DFT results

Calculations on Pb2ZrSnO6 [R3m] with LAK yield a computed band gap Eg of 3.61 eV.

Calculations on a sheet of HgGeCl6 with PET-MAD-S 1.6 (machine-learned potential) yield a formation energy from the elements of -0.84 eV/atom.

Calculations on Sr2HfTiO6 [No. 25] (+1.5% biaxial strain in the (100) plane) with GGA-PBEsol yield a volume of 13.2 Å³/atom.

Calculations on CoFe [No. 65] with GGA-PBEsol (remark: doubtful) yield a D(E) averaged from about 0.2 eV below to about 0.2 eV above EF of 0.907 states/eV per atom and a mean Fermi speed of 3.456 10⁵ m/s.

In the lab, unstrained AlN (P63mc) shows an electronic permittivity of 4.6 and a refractive index of 2.15 (at 413.3 nm). With GGA-PBEsol, we obtain for w-aluminum nitride (on the lattice of GaN) a lowest optical phonon frequency at Γ (imaginary shown as negative) of 233.3 1/cm, a mean high-frequency relative permittivity of 4.753, a directionally averaged long-wavelength refractive index of 2.180 and a birefringence Δn (ne − no) of 0.059.

Calculations on Mg2SnSiN4 [No. 82] with PET-OMAD-S (machine-learned potential) (remark: without LO-TO splitting) yield a highest-frequency Γ mode without LO–TO splitting of 757 1/cm.

With GGA-PBE, we obtain for Ga3Al3N5As [No. 8] (+2% biaxial strain in the (010) plane, other dimensions held) a D(E) averaged from about 0.4 eV below to about 0.4 eV above EF of 0.055 states/eV per atom, a strain energy per atom of 9.355 meV/atom and a mean in-plane stress σ∥ (positive = tensile) of 5.707 GPa.

Calculations on SnZnO2 [No. 99] with LDA (VWN) (remark: doubtful) yield a CBM effective mass of 0.34 m0.